Calculations on GeW4Se10 (space group P-3m1) with HSE06 (remark: doubtful: it includes the strain energy of another functional's geometry) yield an energy of formation of -0.23 eV per atom.

With r²SCAN, we obtain for ordered TaW0.25Mo0.75 (space group Fmmm, orthorhombic) an energy of formation of -0.17 eV per atom.

Calculations on HfMnIr2Co2Al2 (space group P-4m2) with RPA@PBEsol (remark: doubtful: it includes the strain energy of another functional's geometry) yield an energy of formation of -0.63 eV per atom.

Calculations on FeRhCo2 (space group P4/mmm, tetragonal) with HSE06 (remark: doubtful: it includes the strain energy of another functional's geometry) yield an energy of formation of -0.32 eV per atom.

With SevenNet-0 (machine-learned potential), we obtain for NaAgS (space group Cmme, orthorhombic) an energy of formation of -0.62 eV per atom.

With PET-OMat-S (machine-learned potential), we obtain for L10 CoNi (space group P4/mmm) (started as Cmmm) an energy of formation of 0.00 eV per atom.

With r2SCAN+rVV10, we obtain for HfZr2VN4 (space group C2, monoclinic) (ferromagnetically ordered) (remark: doubtful: it includes the strain energy of another functional's geometry) an energy of formation of -1.83 eV per atom.

With LDA, we obtain for Sn3SeTe2 (space group I4/mmm, tetragonal) (remark: doubtful: it includes the strain energy of another functional's geometry) an energy of formation of -0.29 eV per atom.